Computed values

## ordered InSe0.5S0.5 (P3m1), free-standing 2D crystal, 4 layers thick
PBE+D3(BJ) results
theoretical band gap: 0.86 eV

## cobalt(001) (Fm-3m), 12.1 Å slab
vdW-DF-cx results
density of states within about 0.2 eV of the Fermi energy: 1.183 states/eV per atom
spin polarization P close to the Fermi level: -73.20 %
largest local spin magnetic moment μ_spin: 1.815 μB

## kawazulite (Bi2Te2Se), free-standing 2D crystal, 2 layers thick
r²SCAN+D3(BJ) results
EA: 4.54 eV

## NbTiC2(10-10) (R-3m), 5.4 Å slab
GGA-PBEsol results
surface energy per unit area: 4.03 J/m^2

## Ge7Si5 (P3m1), Bi_Si (site 4 of 5), on 1 of 15 sublattice sites
LDA results
remark: doubtful
M_tot per cell: 0.000 μB
largest local spin magnetic moment μ_spin: 0.000 μB

## ordered Hf0.4Zr0.4Ti0.2N (R-3m), Ta_Zr, 25% Ta-doped
GGA-PBEsol results
density of states within about 0.4 eV of the Fermi energy: 0.340 states/eV per atom

## Mg2SnGe5O8 (Pm)
GGA-PBE results
remark: doubtful: it includes the strain energy of another functional's geometry
excess enthalpy over a mechanical mixture of P21/m MgSn3O4 and P21/m MgGe3O4: 0.599 meV/atom

## AlIn2ScO6 (R3), neutral Al_Sc, 40 atoms per supercell, pure elements as reference
LDA results
remark: doubtful: it includes the strain energy of another functional's geometry
formation enthalpy: 1.88 eV

## SnSSe (Pm), free-standing 2D crystal, number of layers: 1
LDA results
cleavage energy E_cl: 0.20 J/m^2

## CsCl-type iron rhodium(110), 8.4 Å slab
GGA-PBEsol results
magnetization M: 2.08 μB/atom

## ordered ZnIn0.5AlGa0.5O4 (Cm)
MACE-MPA-0+D3(BJ) (machine-learned potential) results
G_VRH: 66.60 GPa
polycrystalline Young's modulus (Hill): 177.7 GPa
maximum zone-centre phonon frequency ω_max of the modelled cell: 729.0 cm-1
excess enthalpy over a mechanical mixture of Cm Zn2InAl3O8 and Cm Zn2InGa3O8: 11.86 meV/atom

## beta-silicon nitride (P6_3/m), neutral Li_i, 28 atoms per supercell
GGA-PBE results
remark: doubtful
M_tot per cell: 0.003 μB
largest local spin magnetic moment μ_spin: 0.000 μB